MgSc2Ru4Al (P4/mmm), Sn substituting for Al, 1 in 4 / r2SCAN+SOC / density of states N(E) averaged over approximately E$_F$ ± 0.4 eV: 0.956 states/eV per atom
InGa4P2Sb3 (R3m) / DFT (PBEsol) / density of states N(E) averaged over approximately E$_F$ ± 0.4 eV: 0.048 states/eV per atom
La$_5$SnGe$_2$ (No. 69) / DFT (PBEsol) / density of states N(E) averaged over approximately E$_F$ ± 0.4 eV: 1.130 states/eV per atom
Ba$_6$PdN (No. 12), palladium-site lead (Pb$_{\mathrm{Pd}}$), Pb doping level: 16.7% / BEEF-vdW / density of states N(E) averaged over approximately E$_F$ ± 0.4 eV: 1.071 states/eV per atom
TaSn$_2$S$_2$Se$_4$ (No. 156), sulfur-site nitrogen (N$_{\mathrm{S}}$) (next to 3 Ta), site fraction 1/8 / HSEsol / density of states N(E) averaged over approximately E$_F$ ± 0.4 eV: 0.170 states/eV per atom
WSn$_3$S$_4$Se$_4$ (No. 160) / r2SCAN+SOC / density of states N(E) averaged over approximately E$_F$ ± 0.4 eV: 0.400 states/eV per atom
NiRhAl4 (P4/mmm) / HSE06 hybrid DFT / density of states N(E) averaged over approximately E$_F$ ± 0.4 eV: 0.355 states/eV per atom
Ga$_4$AlSb$_5$ (No. 22) / DFT (PBEsol) / density of states N(E) averaged over approximately E$_F$ ± 0.4 eV: 0.396 states/eV per atom
W$_3$VS$_5$Se$_3$ (No. 6), neutral tungsten-site vacancy (v$_{\mathrm{W}}$) (site 3 of 3), supercell of 24 atoms / rev-vdW-DF2 / density of states N(E) averaged over approximately E$_F$ ± 0.4 eV: 0.414 states/eV per atom
Pb$_2$Sn$_3$HgTe$_6$ (No. 2), neutral tin-site vacancy (V$_{\mathrm{Sn}}$) (site 1 of 2), supercell of 36 atoms / r2SCAN meta-GGA / density of states N(E) averaged over approximately E$_F$ ± 0.4 eV: 0.338 states/eV per atom
B11 TiAg (No. 129), titanium-site antimony (Sb$_{\mathrm{Ti}}$), site fraction 1/16 / HSE06 hybrid DFT / density of states N(E) averaged over approximately E$_F$ ± 0.4 eV: 0.364 states/eV per atom
Ni3Si (Pm-3m), Au substituting for Si, 1 in 8 / rev-vdW-DF2 / density of states N(E) averaged over approximately E$_F$ ± 0.4 eV: 0.887 states/eV per atom